DFT results

r²SCAN+rVV10 gives the reaction SiCl4 → SiCl3* + Cl* (dissociative adsorption) on bare Ru(0001) surface (1.01 nm² cell) a Bader charge of the reacting Ru atom at the transition state of -0.04 e, a Bader charge of the reacting Si atom at the transition state of 2.79 e and a Bader charge of the reacting Cl atom at the transition state of -0.74 e.